Simulation summary

Task: estimate the PET-MAD-S 1.6 (machine-learned potential) result for As substituting for P in In4NP2Sb (P-4m2) (1 in 8).
Answer: substitution energy E_sub 0.1 eV

Task: estimate the DFT-PBE result for Si3GeSn2 (Imm2).
Answer: lowest zone-centre optic mode frequency (negative when imaginary) 58.55 cm^-1

Q: What does DFT-r2SCAN give for orthorhombic WTe2?
A: The N(E) within ~0.4 eV of EF is 0.245 states/eV per atom.

Task: estimate the DFT (LDA) result for alpha-GeSe (Pnma) (remark: doubtful: the gap is so narrow that the bands may be inverted).
Answer: average electron effective mass 0.19 m_e